Simulation summary

crystal, space group, case, theory, remark, result
CrRu2, P63/mmc, "(10-10) surface, 3.6 Å film", GGA-PBEsol, -, specific surface energy 3.15 J m-2
zinc-blende CdTe, F-43m, "Pd substituting for Cd, 1 in 16", r²SCAN, doubtful, total spin magnetic moment of the cell 0.250 μB; largest local magnetic moment (spin contribution) 0.086 μB